DFT results

At the PBEsol ΔSCF on r2SCAN+rVV10 geometries level, a C atom (in C2H3O2; bonded to 2 O and C) of reacted acetic acid (split into C2H3O2 (on Hf) and H (on O)) on clean m-HfO2(-111) (adsorption density 0.76 nm⁻²) (remark: not checked against measurements; other products may be lower; less sure, as electrons probably drifted into a level that the hole pulls down) shows a chemical shift ΔEb of the carbon 1s binding energy relative to carbon bonded to 2 oxygen atoms and to carbon in AcOH vapour of -1.34 eV.